crystal  symmetry  method  theoretical band gap [eV]
K₃AlAs₂O₆  P-3m1, no. 164  hybrid DFT (HSE06)  4.5
Nb₂MoGe₂  P4/mbm, no. 127  DFT (r2SCAN)  0.0